DFT results

With DFT-PBEsol, we obtain for AlAuLa (Pnma) (r2SCAN structure, axes b < c < a) an areal ballistic conductance for transport normal to the (111) plane of 0.424 ×10¹⁵ S/m². Calculations on In$_{4}$NiSr (Cmcm) (r2SCAN structure, axes a < c < b) with DFT-PBEsol yield an areal ballistic conductance for transport normal to the (111) plane of 0.525 ×10¹⁵ S/m². Calculations on Heusler InNi$_{2}$Sc (r2SCAN structure) with r2SCAN with spin–orbit coupling yield an areal ballistic conductance for transport normal to the (001) plane of 0.733 ×10¹⁵ S/m², an areal ballistic conductance for transport normal to the (110) plane of 0.817 ×10¹⁵ S/m² and an areal ballistic conductance for transport normal to the (111) plane of 0.876 ×10¹⁵ S/m². With DFT-HSE06, we obtain for RuScSi (Pnma) (remark: not checked against measurements) an areal ballistic conductance for transport normal to the (111) plane of 0.591 ×10¹⁵ S/m² and a direction-averaged specific Sharvin conductance of 0.537 ×10¹⁵ S/m². Calculations on Ni$_{5}$LaP$_{3}$ (Cmcm) (r2SCAN structure, axes a < c < b) with DFT-PBEsol yield an areal ballistic conductance for transport normal to the (111) plane of 0.460 ×10¹⁵ S/m². With DFT-PBEsol, we obtain for HfNi3 (P63/mmc) (r2SCAN structure) an areal ballistic conductance for transport normal to the (0001) plane of 0.342 ×10¹⁵ S/m², an areal ballistic conductance for transport normal to the (10$\bar{1}$0) plane of 0.179 ×10¹⁵ S/m², an areal ballistic conductance for transport normal to the (11$\bar{2}$0) plane of 0.180 ×10¹⁵ S/m² and an areal ballistic conductance for transport normal to the (10$\bar{1}$1) plane of 0.271 ×10¹⁵ S/m². With DFT-r2SCAN, we obtain for ScRh3B (Pm-3m) (r2SCAN structure) an areal ballistic conductance for transport normal to the (001) plane of 0.628 ×10¹⁵ S/m², an areal ballistic conductance for transport normal to the (110) plane of 0.587 ×10¹⁵ S/m² and an areal ballistic conductance for transport normal to the (111) plane of 0.607 ×10¹⁵ S/m². With DFT-HSE06, we obtain for B2 GaRu (remark: not checked against measurements; this method has a lower state, which isn't used) an areal ballistic conductance for transport normal to the (001) plane of 1.15 ×10¹⁵ S/m², an areal ballistic conductance for transport normal to the (110) plane of 1.22 ×10¹⁵ S/m², an areal ballistic conductance for transport normal to the (111) plane of 1.25 ×10¹⁵ S/m² and a direction-averaged specific Sharvin conductance of 1.21 ×10¹⁵ S/m².